When RbPt$_2$Se$_2$S (space group C2/m) is calculated with LDA (remark: doubtful: it includes the strain energy of another functional's geometry), the mixing energy relative to RbPt$_2$Se$_3$ and RbPt$_2$S$_3$ in the R$\bar{3}$m structure is -1.616 meV/atom.